Computed values

With DFT (r2SCAN), we obtain for Mn6OsGe (Fm-3m) (remark: the magnetic order is undecided) a highest magnetic moment on any atom of 3.70 μB, a saturation magnetic polarisation Js of 0.64 T, an absolute value of the spin polarization at EF of 1 % and an energy advantage of parallel spin alignment over the best alternative arrangement of -195 meV per magnetic atom.